First-principles data

Task: estimate the DFT (PBEsol) result for Ba1 Cu1 Zn2 (Cmcm, #63) (+1.5% uniaxial strain along [100]).
Answer: volume 22.0 Å³ per atom